Simulation summary

In the lab, Ge0.6Si0.4 (alloy, amorphous) shows an optical gap of 1.41 eV (film, hydrogenated alloy). ordered Ge₀.₆Si₀.₄ (I4̄m2, #119) was studied in DFT-HSE06, where its calculated widest gap in the density of states around EF equals 1.001 eV and its calculated energy of the lowest unoccupied state relative to the highest occupied state equals 1.001 eV.
ScCuOS(101) surface (P4/nmm, #129) (6.6 Å slab) was studied in DFT (LDA), where its CBM depth below vacuum equals 3.5 eV.
A thin (101̄0)-oriented layer of GdPdAl (~12 Å thick, outermost Gd replaced by Sc) was studied in DFT-PBEsol, where its average distance from each atom to its closest neighbor equals 2.681 Å, its out-of-plane distance between the outermost atoms equals 10.40 Å and its nearest-neighbor distance between a substituted site and the rest of the film equals 2.596 Å.
Within rVV10, NbFeSe₂ (P2₁/c, #14) is found to have a ΔHf of -0.5 eV per atom.
Within DFT-HSE06, Sr₆S₅Se (C2/m, #12) is found to have a lattice parameter a of 7.441 Å, a unit cell dimension b of 12.89 Å, a lattice parameter c of 7.440 Å, a theoretical density of 3.777 g/cm3, an average distance from each atom to its closest neighbor of 3.008 Å and an angle between the a and c axes of the conventional cell of 109.5 degrees.
Within DFT-r2SCAN, Sc₆In₂N(111) surface (Fm3̄m, #225) (15.4 Å slab) is found to have an average DOS within approximately ±0.2 eV of the Fermi level of 1.028 states/eV per atom.
A 2D slab of MoReSe₄ (Pmmn, #59) (2-layer stack) was studied in HISS (remark: doubtful), where its electron work function equals 4.5 eV.
Within HISS, a neutral titanium vacancy defect (Vac_Ti) (next to 6 Al, 2 Cu and 4 Ti) in Ti₆CuAl₅ (Cmmm, #65) (36-atom supercell) is found to have an average DOS within approximately ±0.4 eV of the Fermi level of 0.540 states/eV per atom.